Formula & Space group & Functional & Result \\
\hline
As₂BaZn₂ & Fddd & r2SCAN+rVV10 & electrons per atom (filled shells, Ba 5p) 6.0; band centre from the valence band top (filled shells, Ba 5p) -13.96 eV; electrons per atom (filled shells, Zn 3d) 10; band centre from the valence band top (filled shells, Zn 3d) -7.47 eV; electrons per atom (filled shells, As 4s) 1.8; band centre from the valence band top (filled shells, As 4s) -10.91 eV \\
AgAu₅Cu₆ & Cmmm & DFT (r2SCAN) & absorption of a small sphere in water (400 to 700 nm) 31 μm²/μm³; absorption of a small sphere in water (700 to 1350 nm) 1.3 μm²/μm³ \\
Ni3Pt2Zn4 & C2/m & DFT (r2SCAN) & mean Bader basin volume (Ni) 11.5 Å³; mean Bader basin volume (Pt) 18.5 Å³; mean Bader basin volume (Zn) 10.7 Å³ \\
CeTiF6 & Immm & r2SCAN+U shifted to the HSE06 gap & refractive index at long wavelengths 1.43; electronic permittivity 2.05; refractive index at 589 nm 1.44; birefringence at long wavelengths 0.006; birefringence at 589 nm 0.009; Abbe number 40 \\
EuInN & P4/nmm & hybrid DFT (HSE06) & calculated band gap 0.0 eV \\
Be₂₆LaU & F432 & DFT (r2SCAN) & states at the Fermi level 0.20 per eV per atom \\
Cu₄MgSn₃Sr₂ & P4̄m2 & DFT (r2SCAN) & unscreened plasma energy of free electrons 4.58 eV; least unscreened plasma energy over polarisations 4.30 eV; lowest plasmon 12.37 eV; plasmonic quality −ε1/ε2 at 633 nm 0.33; sunlight absorbed by an opaque piece 40 %; daylight through a 10 nm film 37 % \\
Au₄PdPt & Amm2 & DFT (r2SCAN) & unscreened plasma energy of free electrons 6.42 eV; least unscreened plasma energy over polarisations 6.12 eV; lowest plasmon 22.80 eV; plasmonic quality −ε1/ε2 at 633 nm 0.52; sunlight absorbed by an opaque piece 34 %; daylight through a 10 nm film 30 % \\
Au₃Cu₄Ga₂ & C2/m & DFT (r2SCAN) & width of hyperbolic range 0.00 eV; mean interband ε2 from 800 to 2500 nm 45 \\
AsBa₂InS₅ & Cmc2₁ & hybrid DFT (HSE06) & calculated least direct gap 2.57 eV; calculated band gap with spin-orbit coupling 1.96 eV \\
TiMn2Rh3 & P4/mmm & DFT (r2SCAN) & bulk modulus 185 GPa \\
C₁₄H₈Mn₂N₁₂W & P1̄ & r2SCAN+rVV10 & electron density of states mass 3.4 m_e; effective density of conduction states at 300 K 1.6e+20 per cm³; distance to the next conduction band of its spin 0.11 eV; hole mass 11 m_e; hole density of states mass 9.0 m_e; effective density of valence states at 300 K 6.7e+20 per cm³ \\